First-principles data

bare W(110), bis(acetylacetonato)dioxomolybdenum adsorbed on a full inhibitor layer of aniline (bound by aniline → C6H6N* + ½ H2; 2.0 per nm²), less one molecule per cell,, 1.48 nm² cell by r2SCAN+rVV10 -> shortest distance from the molecule's Mo to the surface's W 2.57 Å, shortest distance from the molecule's O to the surface's W 1.93 Å, height of the precursor's Mo above the undisturbed layer's top heavy atom -0.2 Å, net Bader charge of the adsorbed molecule -2.75 e